DFT results

Crystal & Space group & Method & Remark & Result & experimental value \\
\hline
TaPt$_{6}$Sn intermetallic & P4/mmm, tetragonal & MACE-MPA-0 (machine-learned potential) & - & elastic modulus C$_{44}$ 49.71 GPa; Poisson's ratio (Voigt–Reuss–Hill average) 0.376; longitudinal wave speed c$_{L}$ in a polycrystal 3.937 km/s; shear sound speed (polycrystalline) 1.757 km/s; elastic Debye temperature θ$_{D}$ 232.5 K & - \\
CuAuIn4 & P4/mmm & PET-OMat-S (machine-learned potential) & - & elastic modulus C$_{44}$ 23.65 GPa; Poisson's ratio (Voigt–Reuss–Hill average) 0.315; longitudinal wave speed c$_{L}$ in a polycrystal 3.119 km/s; shear sound speed (polycrystalline) 1.622 km/s; elastic Debye temperature θ$_{D}$ 189.3 K & - \\
2H-germanium & - & DFT (r2SCAN) & - & elastic modulus C$_{44}$ 45.74 GPa; Poisson's ratio (Voigt–Reuss–Hill average) 0.195; longitudinal wave speed c$_{L}$ in a polycrystal 5.227 km/s; shear sound speed (polycrystalline) 3.216 km/s; elastic Debye temperature θ$_{D}$ 372.4 K & Ge (Fd-3m): longitudinal speed of sound 5400 m/s, or 5.4 km/s, transverse speed of sound 3.18 km/s (298 K, quasi-isotropic); Ge (diamond structure, Fd-3m): Debye temperature 370 K (approximate value); Ge (diamond, Fd-3m): Poisson's ratio 0.26 (300 K) \\
CoAg3C6As6 & P-31m & DFT (LDA) & doubtful: it relaxed to a cell whose proportions differ from the given one's by over 8% & elastic modulus C$_{44}$ -10.84 GPa & - \\
TlCdRhCl6 & P312 & PET-OMAD-S (machine-learned potential) & - & elastic modulus C$_{44}$ 8.80 GPa; Poisson's ratio (Voigt–Reuss–Hill average) 0.351; longitudinal wave speed c$_{L}$ in a polycrystal 2.750 km/s; shear sound speed (polycrystalline) 1.318 km/s; elastic Debye temperature θ$_{D}$ 146.3 K & - \\
CaAuGa$_{6}$ intermetallic & P4/mmm, tetragonal & MACE-MPA-0 (machine-learned potential) & - & elastic modulus C$_{44}$ 24.57 GPa; Poisson's ratio (Voigt–Reuss–Hill average) 0.347; longitudinal wave speed c$_{L}$ in a polycrystal 3.433 km/s; shear sound speed (polycrystalline) 1.663 km/s; elastic Debye temperature θ$_{D}$ 203.2 K & - \\
tantalum ruthenium arsenide (TaRuAs) & F-43m, cubic & DFT (r2SCAN) & - & elastic modulus C$_{44}$ 85.17 GPa; Poisson's ratio (Voigt–Reuss–Hill average) 0.343; longitudinal wave speed c$_{L}$ in a polycrystal 5.183 km/s; shear sound speed (polycrystalline) 2.533 km/s; elastic Debye temperature θ$_{D}$ 326.4 K & - \\
ordered CaSnAs$_{0.5}$P$_{0.5}$ & P4mm, tetragonal & PET-MAD-S 1.6 (machine-learned potential) & - & elastic modulus C$_{44}$ 22.29 GPa; Poisson's ratio (Voigt–Reuss–Hill average) 0.237; longitudinal wave speed c$_{L}$ in a polycrystal 4.373 km/s; shear sound speed (polycrystalline) 2.567 km/s; elastic Debye temperature θ$_{D}$ 284.7 K & - \\
Ru$_{4}$PtAl$_{5}$ intermetallic & P4/mmm, tetragonal & PET-OMat-S (machine-learned potential) & - & elastic modulus C$_{44}$ 108.5 GPa; Poisson's ratio (Voigt–Reuss–Hill average) 0.292; longitudinal wave speed c$_{L}$ in a polycrystal 5.979 km/s; shear sound speed (polycrystalline) 3.241 km/s; elastic Debye temperature θ$_{D}$ 449.6 K & - \\
cesium iron fluoride (CsFeF$_{6}$) & R-3m, rhombohedral & B3LYP & - & elastic modulus C$_{44}$ 3.62 GPa; largest single-site spin moment (m$_{max}$) 2.540 μB; Poisson's ratio (Voigt–Reuss–Hill average) 0.306; longitudinal wave speed c$_{L}$ in a polycrystal 2.317 km/s; shear sound speed (polycrystalline) 1.225 km/s; elastic Debye temperature θ$_{D}$ 153.3 K & - \\
Sr2Sc2O5 & P4/mmm & rigid-ion Morse (force field) & - & elastic modulus C$_{44}$ 34.12 GPa; Poisson's ratio (Voigt–Reuss–Hill average) 0.320 & - \\
Sr2Fe2OS2H2 & I4/mmm & MACE-MPA-0 (machine-learned potential) & - & elastic modulus C$_{44}$ 28.70 GPa; Poisson's ratio (Voigt–Reuss–Hill average) 0.264; longitudinal wave speed c$_{L}$ in a polycrystal 4.481 km/s; shear sound speed (polycrystalline) 2.538 km/s; elastic Debye temperature θ$_{D}$ 327.6 K & - \\